Calculated properties

When the etch step (*Si)2(*SiF)SiF + HF(g) → (*Si)(*SiF)SiF2 + *SiH (HF breaking the Si-Si back bond; doped with As; As in place of a subsurface Si, two bonds from the site) on F-terminated Si(100)-(2×1) (one F per dimer atom) (A<sub>cell</sub> = 1.18 nm²) is calculated with r2SCAN+rVV10 (remark: a state is metallic, and so sensitive to the k-mesh), the ZPE correction to the activation energy from the adsorbed state is -0.10 eV, the ΔZPE (separated reactants → TS) is -0.05 eV and the ΔE<sub>ZPE</sub> of adsorption into the pre-reaction state is 0.05 eV.
We ran r2SCAN+rVV10 on the reaction SiHCl3(g) → SiCl3* + H* (dissociative adsorption; SiCl3 goes to the Ge atom and H to the Si atom) at neighbouring atoms of two dimers in one row (bare Si and bare Ge) on 2×1-reconstructed clean Si(001) (in-plane supercell area 2.36 nm²) and found that its zero-point energy correction to the activation energy from the adsorbed state is -0.06 eV, its ZPE(TS) − ZPE(separated reactants) is -0.05 eV and its ZPE(adsorbed state before reaction) − ZPE(separated reactants) is 0.01 eV.
We ran r2SCAN+rVV10 on the etch step (*O)Si(OH)3 + H3PO4(g) → *OH + Si(OH)3(OPO(OH)2)(g) (H3PO4 breaking the last Si-O back bond; once the site has reacted with 2 H2O) on amorphous SiO<sub>2</sub> surface bearing 4.1 OH per square nanometer (four-coordinate Si site, Si-O = 1.61/1.61/1.63/1.65 Å in the initial state, 1.63 Å bond dissociates, 1.45 nm² periodic cell) (remark: one patch of a glass that a learned potential made; one site of one small amorphous model; the surface is metastable, as it has a lower form) and found that its ZPE correction to the activation energy from the adsorbed state is -0.03 eV, its ΔZPE (separated reactants → TS) is 0.04 eV, its ΔE<sub>ZPE</sub> of adsorption into the pre-reaction state is 0.07 eV and its ZPE correction to the reaction energy (separated reactants → separated products) is 0.01 eV.